La2Pt4CuGe3 [P-4m2] was studied in DFT (r2SCAN), where its intraband plasma frequency equals 4.14 eV, its r.m.s. Fermi speed equals 5.62 ×10⁵ m/s, its ρ_0 × λ equals 16.8 ×10⁻¹⁶ Ω m², its smallest intraband plasma frequency equals 2.63 eV, its largest principal plasma frequency equals 4.71 eV and its ρ_0λ along the best axis equals 12.7 ×10⁻¹⁶ Ω m². Within DFT (r2SCAN), CrFe8 [I4/mmm] is found to have an intraband plasma frequency of 4.64 eV, a r.m.s. Fermi speed of 5.21 ×10⁵ m/s, a ρ_0 × λ of 13.2 ×10⁻¹⁶ Ω m², a smallest intraband plasma frequency of 4.53 eV, a largest principal plasma frequency of 4.84 eV and a ρ_0λ along the best axis of 12.2 ×10⁻¹⁶ Ω m². Within DFT (r2SCAN), YAu2Al [P63/mmc] is found to have an intraband plasma frequency of 4.67 eV, a r.m.s. Fermi speed of 5.95 ×10⁵ m/s, a ρ_0 × λ of 14.9 ×10⁻¹⁶ Ω m², a smallest intraband plasma frequency of 3.80 eV, a largest principal plasma frequency of 5.04 eV and a ρ_0λ along the best axis of 13.2 ×10⁻¹⁶ Ω m². Ta3VMoSe10 [R3m] was studied in r²SCAN+rVV10, where its intraband plasma frequency equals 1.78 eV, its r.m.s. Fermi speed equals 2.88 ×10⁵ m/s, its ρ_0 × λ equals 47.0 ×10⁻¹⁶ Ω m², its smallest intraband plasma frequency equals 0.23 eV, its largest principal plasma frequency equals 2.18 eV and its ρ_0λ along the best axis equals 31.7 ×10⁻¹⁶ Ω m². K2Cu4Am4S9 [C2/m] was studied in DFT (r2SCAN), where its intraband plasma frequency equals 1.36 eV, its r.m.s. Fermi speed equals 1.88 ×10⁵ m/s, its ρ_0 × λ equals 54.9 ×10⁻¹⁶ Ω m², its smallest intraband plasma frequency equals 0.83 eV, its largest principal plasma frequency equals 1.98 eV and its ρ_0λ along the best axis equals 29.0 ×10⁻¹⁶ Ω m². Au4AlSn5 [C2/m] was studied in DFT (r2SCAN), where its intraband plasma frequency equals 5.49 eV, its r.m.s. Fermi speed equals 8.97 ×10⁵ m/s, its ρ_0 × λ equals 15.6 ×10⁻¹⁶ Ω m², its smallest intraband plasma frequency equals 3.66 eV, its largest principal plasma frequency equals 6.41 eV and its ρ_0λ along the best axis equals 11.8 ×10⁻¹⁶ Ω m². Within DFT (r2SCAN), Y3Zn2Ga [P4/mmm] is found to have an intraband plasma frequency of 3.72 eV, a r.m.s. Fermi speed of 3.92 ×10⁵ m/s, a ρ_0 × λ of 16.1 ×10⁻¹⁶ Ω m², a smallest intraband plasma frequency of 3.51 eV, a largest principal plasma frequency of 3.82 eV and a ρ_0λ along the best axis of 14.8 ×10⁻¹⁶ Ω m². Within DFT (r2SCAN), YAu2Al5 [Immm] is found to have an intraband plasma frequency of 4.70 eV, a r.m.s. Fermi speed of 7.79 ×10⁵ m/s, a ρ_0 × λ of 18.2 ×10⁻¹⁶ Ω m², a smallest intraband plasma frequency of 4.01 eV, a largest principal plasma frequency of 5.68 eV and a ρ_0λ along the best axis of 12.8 ×10⁻¹⁶ Ω m². Within r²SCAN+rVV10, La3SeS2 [P-3m1] is found to have an intraband plasma frequency of 4.74 eV, a r.m.s. Fermi speed of 6.27 ×10⁵ m/s, a ρ_0 × λ of 14.8 ×10⁻¹⁶ Ω m², a smallest intraband plasma frequency of 4.65 eV, a largest principal plasma frequency of 4.91 eV and a ρ_0λ along the best axis of 14.3 ×10⁻¹⁶ Ω m². La2Pd4CuAl3 [P-4m2] was studied in DFT (r2SCAN), where its intraband plasma frequency equals 4.39 eV, its r.m.s. Fermi speed equals 4.91 ×10⁵ m/s, its ρ_0 × λ equals 13.0 ×10⁻¹⁶ Ω m², its smallest intraband plasma frequency equals 3.03 eV, its largest principal plasma frequency equals 4.93 eV and its ρ_0λ along the best axis equals 10.1 ×10⁻¹⁶ Ω m². Within r²SCAN+rVV10, SrY3Se4 [Cmmm] is found to have an intraband plasma frequency of 4.73 eV, a r.m.s. Fermi speed of 7.16 ×10⁵ m/s, a ρ_0 × λ of 16.6 ×10⁻¹⁶ Ω m², a smallest intraband plasma frequency of 4.59 eV, a largest principal plasma frequency of 4.95 eV and a ρ_0λ along the best axis of 15.4 ×10⁻¹⁶ Ω m². Fe2Pd3Ag [P4/mmm] was studied in DFT (r2SCAN), where its intraband plasma frequency equals 6.34 eV, its r.m.s. Fermi speed equals 5.64 ×10⁵ m/s, its ρ_0 × λ equals 8.79 ×10⁻¹⁶ Ω m², its smallest intraband plasma frequency equals 5.99 eV, its largest principal plasma frequency equals 6.50 eV and its ρ_0λ along the best axis equals 7.64 ×10⁻¹⁶ Ω m². Within DFT (r2SCAN), Sc6FeCo [I4/mmm] is found to have an intraband plasma frequency of 2.52 eV, a r.m.s. Fermi speed of 2.89 ×10⁵ m/s, a ρ_0 × λ of 24.3 ×10⁻¹⁶ Ω m², a smallest intraband plasma frequency of 2.16 eV, a largest principal plasma frequency of 2.69 eV and a ρ_0λ along the best axis of 21.6 ×10⁻¹⁶ Ω m². Within DFT (r2SCAN), ScOsGe [P-62m] is found to have an intraband plasma frequency of 2.62 eV, a r.m.s. Fermi speed of 4.03 ×10⁵ m/s, a ρ_0 × λ of 33.0 ×10⁻¹⁶ Ω m², a smallest intraband plasma frequency of 0.86 eV, a largest principal plasma frequency of 4.37 eV and a ρ_0λ along the best axis of 11.8 ×10⁻¹⁶ Ω m². LaSb3 [C2/m] was studied in r²SCAN+rVV10, where its intraband plasma frequency equals 4.06 eV, its r.m.s. Fermi speed equals 7.49 ×10⁵ m/s, its ρ_0 × λ equals 23.4 ×10⁻¹⁶ Ω m², its smallest intraband plasma frequency equals 1.74 eV, its largest principal plasma frequency equals 4.96 eV and its ρ_0λ along the best axis equals 16.1 ×10⁻¹⁶ Ω m². Within DFT (r2SCAN), Pd12PtAg3 [P4/mmm] is found to have an intraband plasma frequency of 4.81 eV, a r.m.s. Fermi speed of 3.67 ×10⁵ m/s, a ρ_0 × λ of 10.2 ×10⁻¹⁶ Ω m², a smallest intraband plasma frequency of 4.51 eV, a largest principal plasma frequency of 4.96 eV and a ρ_0λ along the best axis of 9.70 ×10⁻¹⁶ Ω m². UPtGa5 [P4/mmm] was studied in DFT (r2SCAN), where its intraband plasma frequency equals 3.30 eV, its r.m.s. Fermi speed equals 4.28 ×10⁵ m/s, its ρ_0 × λ equals 23.8 ×10⁻¹⁶ Ω m², its smallest intraband plasma frequency equals 1.82 eV, its largest principal plasma frequency equals 3.83 eV and its ρ_0λ along the best axis equals 19.4 ×10⁻¹⁶ Ω m². La2MgRhO6 [P-1] was studied in DFT (r2SCAN), where its intraband plasma frequency equals 0.87 eV, its r.m.s. Fermi speed equals 1.18 ×10⁵ m/s, its ρ_0 × λ equals 80.5 ×10⁻¹⁶ Ω m², its smallest intraband plasma frequency equals 0.70 eV, its largest principal plasma frequency equals 1.07 eV and its ρ_0λ along the best axis equals 55.8 ×10⁻¹⁶ Ω m². Sr2ZnSn3 [Pmm2] was studied in DFT (r2SCAN), where its intraband plasma frequency equals 3.61 eV, its r.m.s. Fermi speed equals 6.24 ×10⁵ m/s, its ρ_0 × λ equals 24.7 ×10⁻¹⁶ Ω m², its smallest intraband plasma frequency equals 2.79 eV, its largest principal plasma frequency equals 4.33 eV and its ρ_0λ along the best axis equals 17.9 ×10⁻¹⁶ Ω m². Ti4N [Pm-3m] was studied in DFT (r2SCAN), where its intraband plasma frequency equals 2.83 eV, its r.m.s. Fermi speed equals 2.66 ×10⁵ m/s and its ρ_0 × λ equals 17.1 ×10⁻¹⁶ Ω m². Within DFT (r2SCAN), LiLaZn2Ge2 [P-3m1] is found to have an intraband plasma frequency of 2.48 eV, a r.m.s. Fermi speed of 6.81 ×10⁵ m/s, a ρ_0 × λ of 56.5 ×10⁻¹⁶ Ω m², a smallest intraband plasma frequency of 2.15 eV, a largest principal plasma frequency of 3.03 eV and a ρ_0λ along the best axis of 39.1 ×10⁻¹⁶ Ω m². Within DFT (r2SCAN), La3PdC [C2/m] is found to have an intraband plasma frequency of 1.92 eV, a r.m.s. Fermi speed of 2.15 ×10⁵ m/s, a ρ_0 × λ of 31.1 ×10⁻¹⁶ Ω m², a smallest intraband plasma frequency of 1.74 eV, a largest principal plasma frequency of 2.08 eV and a ρ_0λ along the best axis of 26.5 ×10⁻¹⁶ Ω m². NiRhZn6 [Fmmm] was studied in DFT (r2SCAN), where its intraband plasma frequency equals 5.99 eV, its r.m.s. Fermi speed equals 7.37 ×10⁵ m/s, its ρ_0 × λ equals 10.7 ×10⁻¹⁶ Ω m², its smallest intraband plasma frequency equals 5.41 eV, its largest principal plasma frequency equals 6.28 eV and its ρ_0λ along the best axis equals 9.53 ×10⁻¹⁶ Ω m². Within DFT (r2SCAN), Y2CoZn [P21/m] is found to have an intraband plasma frequency of 2.14 eV, a r.m.s. Fermi speed of 2.34 ×10⁵ m/s, a ρ_0 × λ of 27.6 ×10⁻¹⁶ Ω m², a smallest intraband plasma frequency of 1.53 eV, a largest principal plasma frequency of 2.68 eV and a ρ_0λ along the best axis of 19.0 ×10⁻¹⁶ Ω m².